DFT results

r²SCAN run on AlScK2O4 [I-4] finished: CBM effective mass = 0.49 m_0
r²SCAN run on Cu5Na8O10 [Cm] finished: CBM effective mass = 1.30 m_0
r²SCAN run on AlRbCs2H6 [Fm-3m] finished: CBM effective mass = 0.38 m_0
r2SCAN+U run on U2CmO6 [Cc] finished: CBM effective mass = 17.00 m_0
r2SCAN+U run on RaLaNiRuO6 [I-4] finished: CBM effective mass = 7.10 m_0
r²SCAN run on Ga5La3SiO14 [P3] finished: CBM effective mass = 0.45 m_0
r2SCAN+U+rVV10 run on MoRb3O4 [Pmn21] finished: CBM effective mass = 0.65 m_0
r²SCAN run on MnGa2Se2S2 [P1] finished: CBM effective mass = 1.40 m_0
r2SCAN+rVV10 run on HfGeSe6 [C2/m] finished: CBM effective mass = 0.19 m_0
r2SCAN+rVV10 run on YSmS2Cl2 [Pmm2] finished: CBM effective mass = 0.96 m_0
r2SCAN+rVV10 run on GaCeKS4 [P21/m] finished: CBM effective mass = 34.00 m_0
r2SCAN+rVV10 run on Rb2Cs3H5 [C2/m] finished: CBM effective mass = 0.67 m_0